According to optB88-vdW//rev-vdW-DF2, the reaction CHC(CH)O* → CHC(C)O* + H* on Ru(10-15) (remark: the same calculation in rev-vdW-DF2 missed its lab check) has an activation energy from the adsorbed reactant of 0.57 eV.

At the optB88-vdW//rev-vdW-DF2 level, CH$_3$CH* dissociation into CH$_3$* and CH* on Mo(111) (remark: the same calculation in rev-vdW-DF2 missed its lab check) shows an activation energy from the adsorbed reactant of 0.85 eV.